First-principles data

formula & symmetry & method & C44 [GPa] & C55 [GPa] & C66 [GPa] & C15 [GPa] & C25 [GPa] & C35 [GPa] \\
\hline
Ti2V4Ga3N3 & C2/c & r²SCAN & 136 & 136 & 109 & -0.6 & -2.2 & 1.1 \\